ordered Al₀.₂₅In₀.₇₅Te₂ (Cm, no. 8) / optPBE-vdW / calculated band gap: 0.00 eV
SnTl₂ZnAs₄ (I4̄2m, no. 121), on the lattice of ZnIn2SnAs4 / r2SCAN50 / calculated band gap: 1.64 eV
ScSbO₄ (P2₁/c, no. 14) / mTASK / calculated band gap: 3.93 eV
aluminum orthoniobate (P2/c, no. 13) / GW (G₀W₀@PBEsol) / calculated band gap: 4.94 eV